* La4Ag3Cu in P4/mmm: r2SCAN lattice constant a 3.762 Å, lattice constant c 15.17 Å
* YTi2Pd9 in P4/mmm, Pt substituting for Pd (site 4 of 4), 1 in 18: r2SCAN lattice constant a 3.964 Å, lattice constant c 11.87 Å, mean distance from the doped site to its 12 nearest neighbours 2.815 Å, change in volume per atom 0.123 %
* NbRhPtPd in I4̄m2, no. 119, Ir at the Rh position, 11.1% Ir-doped: r2SCAN lattice constant a 3.951 Å, lattice constant c 7.775 Å, mean distance from the doped site to its 12 nearest neighbours 2.780 Å, change in volume per atom 0.096 %
* Ba₂InGa₃Ge₄ in P4̄m2, no. 115, Cd at the In position, 1 out of 4: r2SCAN lattice constant a 4.863 Å, lattice constant c 10.11 Å, mean distance from the doped site to its 4 nearest neighbours 2.769 Å, change in volume per atom -0.524 %
* MgVI₄ in R3̄m, no. 166, Sc at the Mg position, 1 out of 4: r2SCAN+D3(BJ) lattice constant a 4.129 Å, lattice constant c 40.83 Å, mean distance from the doped site to its 6 nearest neighbours 2.942 Å, change in volume per atom 0.382 %
* Cu3Au-type Ni₃In, Pd at the Ni position, 1 out of 24: r2SCAN lattice constant a 3.714 Å, mean distance from the doped site to its 12 nearest neighbours 2.675 Å, change in volume per atom 1.244 %
* NbNiTe₅ in P2₁/m, no. 11, Zn at the Ni position, 1 out of 4: r2SCAN+rVV10 lattice constant a 3.701 Å, lattice constant b 15.19 Å, lattice constant c 7.000 Å, mean distance from the doped site to its 6 nearest neighbours 2.735 Å, change in volume per atom 1.946 %
* K₄MgCdSn₂ in P6̄m2, no. 187: r2SCAN lattice constant a 5.242 Å, lattice constant c 12.16 Å, density 3.043 g/cm³, mean distance to the nearest neighbour 3.323 Å, shortest distance between two atoms 3.027 Å
* V₁₅Mn in Cmmm, no. 65, Ta at the vanadium position (site 1 of 7), 1 out of 30: r2SCAN lattice constant a 5.946 Å, lattice constant b 8.452 Å, lattice constant c 8.401 Å, mean distance from the doped site to its 8 nearest neighbours 2.665 Å, change in volume per atom 1.288 %
* chalcopyrite-type BeSiP₂, Au at the Be position, 1 out of 16: r2SCAN lattice constant a 5.128 Å, lattice constant c 10.26 Å, mean distance from the doped site to its 4 nearest neighbours 2.375 Å, change in volume per atom 1.043 %
* FeCo3 in P-3m1, Ru substituting for Fe, 12.5% Ru: PBEsol lattice constant a 2.460 Å, lattice constant c 15.76 Å, mean distance from the doped site to its 12 nearest neighbours 2.450 Å, change in volume per atom 1.154 %
* GaI2 in C2, Br substituting for I (site 2 of 2), 1 in 16: HSE06 (remark: doubtful) lattice constant a 11.04 Å, lattice constant b 8.646 Å, lattice constant c 7.323 Å
* CdSiPAs in I2₁2₁2₁, no. 24: HSE06 lattice constant a 5.763 Å, lattice constant b 5.843 Å, lattice constant c 10.72 Å
* Ti₂Co₄Al₃ in P3̄m1, no. 164: PBEsol lattice constant a 4.079 Å, lattice constant c 7.694 Å
* La3Au3Sb4 in I-43d: HSE06 lattice constant a 10.17 Å
* KTlCdSnTe₄ in I222, no. 23: HSE06 lattice constant a 7.349 Å, lattice constant b 8.633 Å, lattice constant c 8.705 Å, density 5.923 g/cm³, mean distance to the nearest neighbour 3.003 Å, shortest distance between two atoms 2.770 Å
* Na₂TlFeO₄ in P2/m, no. 10, Hf at the Tl position, 1 out of 4: r2SCAN lattice constant a 5.533 Å, lattice constant b 3.203 Å, lattice constant c 5.701 Å, mean distance from the doped site to its 6 nearest neighbours 2.104 Å
* Al6AsSb5 in Pmm2: r2SCAN lattice constant a 4.312 Å, lattice constant b 12.95 Å, lattice constant c 6.079 Å
* TaC (tantalum carbide) in P6̄2m, no. 189: r2SCAN lattice constant a 5.304 Å, lattice constant c 2.997 Å, density 13.16 g/cm³, mean distance to the nearest neighbour 2.164 Å, mean distance from C to its 5 nearest neighbours 2.190 Å; vs experiment: TaC (Fm-3m): density = 14.3 g/cm³ (298 K)
* Hf3Ta2S2Se8 in Cm: r2SCAN+D3(BJ) lattice constant a 22.39 Å, lattice constant b 3.608 Å, lattice constant c 8.863 Å, density 7.556 g/cm³, mean distance to the nearest neighbour 2.578 Å, β of the conventional cell 102.0 °
* Mn5Si3-type Y₅Si₃, Rh at the Si position, 1 out of 12: r2SCAN lattice constant a 8.433 Å, lattice constant c 6.397 Å, mean distance from the doped site to its 11 nearest neighbours 3.170 Å, change in volume per atom -0.255 %
* HfZrNb₂Sn₂ in I4mm, no. 107: r2SCAN lattice constant a 4.046 Å, lattice constant c 15.43 Å
* PbSnCdSe₃ in C2, no. 5: HSE06 lattice constant a 7.356 Å, lattice constant b 12.61 Å, lattice constant c 4.193 Å, density 7.013 g/cm³, mean distance to the nearest neighbour 2.879 Å, mean distance from Cd to its 6 nearest neighbours 2.903 Å
* Cu₂GaAlO₄ in P3̄m1, no. 164, Si at the Ga position, 1 out of 4: r2SCAN lattice constant a 2.882 Å, lattice constant c 11.50 Å, mean distance from the doped site to its 6 nearest neighbours 1.817 Å, change in volume per atom -0.942 %